Calculated properties

formula, system, method, remark, result
gaseous Ti(vinyl)(OMe)3, name: trimethoxo(vinyl)titanium, G0W0@ωB97X-D3(BJ)//ωB97X-D3(BJ), not checked against measurements, "ionisation energy of occupied level 1, counted from the highest, degenerate levels grouped 9.5 eV; ionisation energy of occupied level 2, counted from the highest, degenerate levels grouped 9.5 eV; ionisation energy of occupied level 3, counted from the highest, degenerate levels grouped 10.5 eV; ionisation energy of occupied level 4, counted from the highest, degenerate levels grouped 10.8 eV; ionisation energy of occupied level 5, counted from the highest, degenerate levels grouped 11.3 eV; ionisation energy of occupied level 6, counted from the highest, degenerate levels grouped 13.3 eV"
gaseous TiMeF2, name: difluoro(methyl)titanium, G0W0@ωB97X-D3(BJ)//ωB97X-D3(BJ), not checked against measurements, "ionisation energy of occupied level 1, counted from the highest, degenerate levels grouped 8.9 eV; ionisation energy of occupied level 2, counted from the highest, degenerate levels grouped 10.5 eV; ionisation energy of occupied level 3, counted from the highest, degenerate levels grouped 10.6 eV; ionisation energy of occupied level 4, counted from the highest, degenerate levels grouped 14.2 eV; ionisation energy of occupied level 5, counted from the highest, degenerate levels grouped 14.2 eV; ionisation energy of occupied level 6, counted from the highest, degenerate levels grouped 14.7 eV"
gaseous GeCl3(OCH2CF3), "name: trichloro(2,2,2-trifluoroethoxy)germane", G0W0@ωB97X-D3(BJ)//ωB97X-D3(BJ), -, "ionisation energy of occupied level 1, counted from the highest, degenerate levels grouped 11.9 eV; ionisation energy of occupied level 2, counted from the highest, degenerate levels grouped 12.2 eV; ionisation energy of occupied level 3, counted from the highest, degenerate levels grouped 12.5 eV; ionisation energy of occupied level 4, counted from the highest, degenerate levels grouped 12.5 eV; ionisation energy of occupied level 5, counted from the highest, degenerate levels grouped 12.6 eV; ionisation energy of occupied level 6, counted from the highest, degenerate levels grouped 13.0 eV"
gaseous GeH3(vinyl), name: vinylgermane, G0W0@ωB97X-D3(BJ)//ωB97X-D3(BJ), -, "ionisation energy of occupied level 1, counted from the highest, degenerate levels grouped 10.4 eV; ionisation energy of occupied level 2, counted from the highest, degenerate levels grouped 11.3 eV; ionisation energy of occupied level 3, counted from the highest, degenerate levels grouped 12.4 eV; ionisation energy of occupied level 4, counted from the highest, degenerate levels grouped 14.3 eV; ionisation energy of occupied level 5, counted from the highest, degenerate levels grouped 15.8 eV; ionisation energy of occupied level 6, counted from the highest, degenerate levels grouped 18.1 eV"
gaseous CuCp(PH3), name: (cyclopentadienyl)(phosphine)copper, G0W0@ωB97X-D3(BJ)//ωB97X-D3(BJ), not checked against measurements, "ionisation energy of occupied level 1, counted from the highest, degenerate levels grouped 7.4 eV; ionisation energy of occupied level 2, counted from the highest, degenerate levels grouped 9.2 eV; ionisation energy of occupied level 3, counted from the highest, degenerate levels grouped 9.6 eV; ionisation energy of occupied level 4, counted from the highest, degenerate levels grouped 10.0 eV; ionisation energy of occupied level 5, counted from the highest, degenerate levels grouped 12.0 eV; ionisation energy of occupied level 6, counted from the highest, degenerate levels grouped 12.4 eV"
gaseous PCl2(NEtMe), name: dichloro(ethylmethylamino)phosphine, G0W0@ωB97X-D3(BJ)//ωB97X-D3(BJ), -, "ionisation energy of occupied level 1, counted from the highest, degenerate levels grouped 9.6 eV; ionisation energy of occupied level 2, counted from the highest, degenerate levels grouped 9.9 eV; ionisation energy of occupied level 3, counted from the highest, degenerate levels grouped 11.2 eV; ionisation energy of occupied level 4, counted from the highest, degenerate levels grouped 11.7 eV; ionisation energy of occupied level 5, counted from the highest, degenerate levels grouped 12.0 eV; ionisation energy of occupied level 6, counted from the highest, degenerate levels grouped 12.9 eV"
gaseous AlMe2(SiCl3), name: dimethyl(trichlorosilyl)aluminium, G0W0@ωB97X-D3(BJ)//ωB97X-D3(BJ), -, "ionisation energy of occupied level 1, counted from the highest, degenerate levels grouped 9.8 eV"
gaseous RuS2, name: ruthenium disulfide, G0W0@ωB97X-D3(BJ)//ωB97X-D3(BJ), not checked against measurements; a ground state's spin is unsure, "ionisation energy of occupied level 1, counted from the highest, degenerate levels grouped 8.5 eV; ionisation energy of occupied level 2, counted from the highest, degenerate levels grouped 8.8 eV; ionisation energy of occupied level 3, counted from the highest, degenerate levels grouped 9.2 eV; ionisation energy of occupied level 4, counted from the highest, degenerate levels grouped 9.3 eV; ionisation energy of occupied level 5, counted from the highest, degenerate levels grouped 9.5 eV; ionisation energy of occupied level 6, counted from the highest, degenerate levels grouped 10.1 eV"
gaseous dmae, name: 2-dimethylaminoethoxyl radical, G0W0@ωB97X-D3(BJ)//ωB97X-D3(BJ), not checked against measurements, "ionisation energy of occupied level 1, counted from the highest, degenerate levels grouped 8.6 eV; ionisation energy of occupied level 2, counted from the highest, degenerate levels grouped 8.8 eV; ionisation energy of occupied level 3, counted from the highest, degenerate levels grouped 9.8 eV; ionisation energy of occupied level 4, counted from the highest, degenerate levels grouped 10.4 eV; ionisation energy of occupied level 5, counted from the highest, degenerate levels grouped 11.5 eV; ionisation energy of occupied level 6, counted from the highest, degenerate levels grouped 13.2 eV"
gaseous Cr(OH)2, name: dihydroxochromium, G0W0@ωB97X-D3(BJ)//ωB97X-D3(BJ), not checked against measurements, "ionisation energy of occupied level 1, counted from the highest, degenerate levels grouped 8.6 eV; ionisation energy of occupied level 2, counted from the highest, degenerate levels grouped 9.3 eV; ionisation energy of occupied level 3, counted from the highest, degenerate levels grouped 10.1 eV; ionisation energy of occupied level 4, counted from the highest, degenerate levels grouped 10.2 eV; ionisation energy of occupied level 5, counted from the highest, degenerate levels grouped 11.4 eV; ionisation energy of occupied level 6, counted from the highest, degenerate levels grouped 11.5 eV"
gaseous SiMe(OEt), name: ethoxo(methyl)silicon, G0W0@ωB97X-D3(BJ)//ωB97X-D3(BJ), -, "ionisation energy of occupied level 1, counted from the highest, degenerate levels grouped 8.5 eV; ionisation energy of occupied level 2, counted from the highest, degenerate levels grouped 11.3 eV; ionisation energy of occupied level 3, counted from the highest, degenerate levels grouped 11.8 eV; ionisation energy of occupied level 4, counted from the highest, degenerate levels grouped 12.9 eV; ionisation energy of occupied level 5, counted from the highest, degenerate levels grouped 13.6 eV; ionisation energy of occupied level 6, counted from the highest, degenerate levels grouped 14.0 eV"
gaseous GaO(OH), name: hydroxooxogallium, G0W0@ωB97X-D3(BJ)//ωB97X-D3(BJ), -, "ionisation energy of occupied level 1, counted from the highest, degenerate levels grouped 10.3 eV"